Simulation summary

According to r²SCAN, PdF3 in R-3 has a mass density of 5.28 g/cc, a decomposition energy ΔEd (compound minus competing phases) of -102 meV per atom and a cohesion energy of 3.17 eV atom⁻¹. At the r2SCAN+rVV10 level, FLi4MnO4 in I-4, no. 82 shows a maximum local moment m_max of 1.48 Bohr magnetons, a net magnetization of 0.23 T and a FM stabilisation energy against the most favourable competing order of 2 meV per magnetic atom. At the r2SCAN+U+rVV10 level, the lithium cobalt vanadium oxide LiCoVO4 in Imma, no. 74 shows a volume of 10 Å3/atom. At the GGA-PBE level, the lithium manganese fluoride Li2MnF4 in I4/mmm, no. 139 shows a formation energy per atom of -2.6 eV atom⁻¹. According to r2SCAN+rVV10, orthorhombic PdS2 has a magnetic moment of 0.0 μ_B/atom. According to r2SCAN+U, YSbO3 in R-3 has a volume of 19 Å3/atom. According to derived from diffusion Monte Carlo on cohesion (with LDA's fixed nodes, against r2SCAN+rVV10), 3R-Cl2Zr has a decrease in E_coh on going to DMC of 0.04 eV atom⁻¹. At the r²SCAN level, the vanadium antimonide VSb in Cmcm, no. 63 (spin polarization neglected) shows a formation energy per atom of 0.0 eV atom⁻¹. At the r2SCAN+U level, BrClCo in Pna2_1, no. 33 shows a calculated energy band gap of 3.1 eV. At the r²SCAN level, the strontium lutetium vanadium oxide Sr2LuVO6 in Cmc2_1, no. 36 shows a modulus of rigidity of 29 GPa and a modulus of elasticity of 76 GPa. At the r²SCAN level, the nickel iron selenide Ni2FeSe4 in C2/m, no. 12 shows a mass density of 6.50 g/cc, a decomposition energy ΔEd (compound minus competing phases) of 44 meV per atom, a cohesion energy of 3.78 eV atom⁻¹ and a N(EF) of 0.44 per eV per atom. According to r2SCAN+rVV10, the sodium gadolinium fluoride Na3GdF6 in R-3, no. 148 has a volume of 15 Å3/atom.